First-principles data

rSCAN run on Sb2SeTe2, sheet (remark: doubtful) finished: ionization potential = 5.62 eV
HSE03 run on AlN [F-43m], (110) surface, 6.2 Å film finished: ionization potential = 6.45 eV [observed: AlN (P63mc): ionisation energy = 9.5 eV (air-exposed epitaxial film, unchanged after sputter and anneal, synchrotron ARUPS)]
LDA run on Ge6Si(100) surface [C2/m], slab thickness 16.3 Å, H-passivated finished: ionization potential = 4.23 eV
PBE run on R8 Ge(10-10) surface, slab thickness 6.5 Å, H-passivated finished: ionization potential = 4.84 eV
PBEsol run on InSbSTe2, sheet (remark: doubtful) finished: ionization potential = 5.70 eV
HSE06@PBE run on low quartz (SiO2), (0001) surface, film thickness 11.0 Å finished: ionization potential = 9.76 eV [observed: SiO2 (amorphous): ionisation energy = 9.4 eV]
PBEsol run on CuLaOSe(100) surface [P4/nmm], film thickness 4.0 Å finished: ionization potential = 4.03 eV
PBEsol run on NiCsCl3(11-20) surface [P6_3/mmc], film thickness 14.2 Å finished: ionization potential = 5.30 eV
PBE run on Ga5P4As(100) surface [Imm2], film thickness 3.9 Å finished: ionization potential = 5.52 eV
PBE run on Al2InP3(11-20) surface [P3m1], film thickness 5.9 Å finished: ionization potential = 5.41 eV
WC run on alpha-PbO, two-dimensional (2D) nanosheet, 2-layer finished: ionization potential = 4.06 eV
PBEsol run on GaAlO3 [R3c], (11-20) surface, 7.3 Å film finished: ionization potential = 7.08 eV
vdW-DF-C09 run on SnGeSeTe(11-20) surface [R3m], film thickness 10.6 Å finished: ionization potential = 4.72 eV
r2SCAN run on orthorhombic PbF2(010) surface, film thickness 5.8 Å finished: ionization potential = 6.30 eV
r2SCAN+D3(BJ) run on Sb4S3Se3 [P2/m], sheet, 1 layer finished: ionization potential = 5.64 eV
vdW-DF-cx run on MgKSb(100) surface [P4/nmm], film thickness 19.4 Å finished: ionization potential = 3.37 eV